DFT-r2SCAN run on (111)-oriented cubic TaFeCoGa surface in F-43m, top layer Fe, then Ta finished: work function = 4.21 eV
DFT-r2SCAN run on (103)-oriented orthorhombic ZrNb2C3 surface in Immm, top layer ZrNb2C3, then ZrNb2C3 finished: work function = 3.40 eV
DFT-r2SCAN run on Be2SnSiAs4 in I-4, (101) surface, ending in As over Be and As finished: work function = 5.13 eV
DFT-r2SCAN run on (211)-oriented tetragonal Th2Tl surface in I4/mcm, top layer Tl, then Th finished: work function = 3.55 eV
DFT-r2SCAN run on (100)-oriented half-Heusler titanium nickel stannide surface, top layer Ni, then TiSn finished: work function = 3.94 eV
DFT-r2SCAN run on (10-14)-oriented rhombohedral AgMn3Cr8S16 surface in R3m, top layer AgMn, then 4 S and Cr4S4 finished: work function = 4.62 eV
DFT-r2SCAN run on (001)-oriented orthorhombic Ce3Ni2Sn7 surface in Cmmm, top layer Ce2Sn3, then CeNi2Sn4 finished: work function = 3.55 eV
DFT-r2SCAN run on (101)-oriented tetragonal LaIr2Ge2 surface in P4/nmm, top layer half a plane of La, then IrGe finished: work function = 3.31 eV